First-principles data

* MoW$_{6}$Ta (P2/m), biaxially strained by -1% in the (001) plane: DFT (PBEsol) density of states within about 0.2 eV of the Fermi level 0.418 states/eV per atom, energy relative to the unstrained cell 4.893 meV/atom, mean in-plane stress, positive in tension -5.086 GPa
* Ni4GeSi3 (R3), +3% biaxial strain in the (0001) plane, other dimensions held: DFT (PBEsol) (remark: doubtful) density of states within about 0.2 eV of the Fermi level 0.371 states/eV per atom, energy relative to the unstrained cell 24.48 meV/atom
* Li$_{2}$SeO (P6$_{3}$mc): DFT (PBE) density of states within about 0.2 eV of the Fermi level 0.225 states/eV per atom
* Nb$_{3}$W$_{4}$Ta (Cmmm): DFT (PBEsol) density of states within about 0.2 eV of the Fermi level 0.663 states/eV per atom
* TaGe2 (I4/mmm): PBE+SOC density of states within about 0.2 eV of the Fermi level 0.283 states/eV per atom, mean Fermi velocity 7.636 10⁵ m/s
* Sn$_{3}$In$_{2}$Au$_{3}$ (Pm), biaxially strained by -1.2% in the (010) plane: DFT (PBE) (remark: doubtful) density of states within about 0.2 eV of the Fermi level 0.448 states/eV per atom
* ditantalum silicide (I4/mcm): LAK density of states within about 0.2 eV of the Fermi level 0.466 states/eV per atom
* TaCu (P4/nmm): DFT (PBE) density of states within about 0.2 eV of the Fermi level 0.946 states/eV per atom, mean Fermi velocity 3.157 10⁵ m/s
* ordered Ba$_{0.5}$Ca$_{0.5}$TaO$_3$ (P4/mmm, tetragonal), P = 3 GPa: optB88-vdW density of states within about 0.2 eV of the Fermi level 0.244 states/eV per atom
* VHf$_{2}$CN$_{2}$ (Immm), biaxially strained by +2.4% in the (001) plane: DFT (LDA) (remark: doubtful) density of states within about 0.2 eV of the Fermi level 0.500 states/eV per atom
* RhCu$_{3}$ (R-3m): DFT (PBE) density of states within about 0.2 eV of the Fermi level 0.691 states/eV per atom, mean Fermi velocity 4.173 10⁵ m/s, Drude plasma energy (mean over directions) 6.521 eV, Drude plasma energy (in the basal plane) 6.769 eV, Drude plasma energy (along c) 5.995 eV, resistivity times mean free path, ρλ (mean over directions) 8.019 10⁻¹⁶ Ω m²
* Mo$_{3}$WN$_{4}$ (P-3m1), biaxially strained by +3% in the (0001) plane: PW91 density of states within about 0.2 eV of the Fermi level 0.422 states/eV per atom
* Si$_{2}$GeSn (P3m1), ε_[0001] = +0.5%, uniaxial: DFT (PBEsol) density of states within about 0.2 eV of the Fermi level 0.099 states/eV per atom
* Heusler FeCo2Ge (Fm-3m): DFT (LDA) (remark: doubtful) density of states within about 0.2 eV of the Fermi level 0.909 states/eV per atom, spin polarisation near the Fermi level -54.12 %
* MoSiC$_{2}$ (P-4m2), +3% biaxial strain parallel to (001), zero out-of-plane strain: TPSS density of states within about 0.2 eV of the Fermi level 0.664 states/eV per atom, mean Fermi velocity 3.964 10⁵ m/s
* ilmenite TiFeO3 (R-3), +1% biaxial strain in the (0001) plane: DFT (PBE) density of states within about 0.2 eV of the Fermi level 0.424 states/eV per atom, spin polarisation near the Fermi level -100 %, largest spin moment on one atom 3.533 μB, energy relative to the unstrained cell 1.870 meV/atom, mean in-plane stress, positive in tension 3.322 GPa [measured: unstrained TiFeO3 (R-3): ordered moment 4 μB (for Fe, approximate, neutron diffraction)]
* Sn$_{2}$Cu$_{3}$Ni$_{3}$ (Pm), ε_[100] = -2%, uniaxial: DFT (LDA) density of states within about 0.2 eV of the Fermi level 0.449 states/eV per atom, energy relative to the unstrained cell 1.206 meV/atom, uniaxial stress, positive in tension -1.420 GPa
* MnNbGa2 (Pmn21): DFT (PBEsol) (remark: not the ground state) density of states within about 0.2 eV of the Fermi level 0.584 states/eV per atom, spin polarisation near the Fermi level 3.44 %, largest spin moment on one atom 2.096 μB
* Al$_{2}$In$_{2}$Ba (Imm2): DFT (PBEsol) density of states within about 0.2 eV of the Fermi level 0.273 states/eV per atom
* W$_{2}$Ta (Fmmm): PW91 density of states within about 0.2 eV of the Fermi level 0.441 states/eV per atom, mean Fermi velocity 7.911 10⁵ m/s
* TaHfWC3 (Imm2): DFT (PBEsol) density of states within about 0.2 eV of the Fermi level 0.342 states/eV per atom
* LaMgGe (I41md), on the lattice of LaAlGe: DFT (r2SCAN) density of states within about 0.2 eV of the Fermi level 0.751 states/eV per atom
* rock-salt TiN (Fm-3m): PW91 density of states within about 0.2 eV of the Fermi level 0.426 states/eV per atom, mean Fermi velocity 6.989 10⁵ m/s
* titanium monosulfide (P6$_{3}$/mmc), ε_[0001] = +1%, uniaxial: DFT (PBEsol) density of states within about 0.2 eV of the Fermi level 0.574 states/eV per atom, mean Fermi velocity 2.693 10⁵ m/s
* bcc potassium, at p = 1 GPa: DFT (PBE) density of states within about 0.2 eV of the Fermi level 0.698 states/eV per atom, mean Fermi velocity 8.360 10⁵ m/s, Drude plasma energy (mean over directions) 4.459 eV, resistivity times mean free path, ρλ (mean over directions) 19.77 10⁻¹⁶ Ω m² [measured: K (Im-3m) at ambient pressure: plasma energy 3.9 eV]
* MoPtS$_{2}$Te$_{2}$ (P-6m2): PBE+D3(BJ) density of states within about 0.2 eV of the Fermi level 0.564 states/eV per atom
* RhPt2Pd2Au3 (P2/m), -2% biaxial strain in the (001) plane: DFT (LDA) density of states within about 0.2 eV of the Fermi level 1.277 states/eV per atom
* ZnHgOSe (P3m1): MS2 density of states within about 0.2 eV of the Fermi level 0.303 states/eV per atom, mean Fermi velocity 2.873 10⁵ m/s
* AlNi$_{6}$Pt (P4/mmm): revTPSS density of states within about 0.2 eV of the Fermi level 1.323 states/eV per atom, spin polarisation near the Fermi level -58.93 %, largest spin moment on one atom 0.379 μB
* PdNbSi$_{2}$ (Pmma): DFT (PBEsol) density of states within about 0.2 eV of the Fermi level 0.430 states/eV per atom
* Ni$_{2}$PdPtSi$_{4}$ (Pm), +2.4% biaxial strain parallel to (010), zero out-of-plane strain: DFT (PBEsol) density of states within about 0.2 eV of the Fermi level 0.290 states/eV per atom, mean in-plane stress, positive in tension 8.434 GPa
* CdSiSeTe$_{2}$ (R3m), biaxially strained by -2.4% in the (0001) plane: rVV10 (remark: doubtful: the k-mesh, or the interpolation on it, may be too coarse) density of states within about 0.2 eV of the Fermi level 0.447 states/eV per atom